Crystal, Space group, Functional, V/N [Å3/atom]
PbZn3S3Te, "R3m, No. 160", PBEsol, 23.7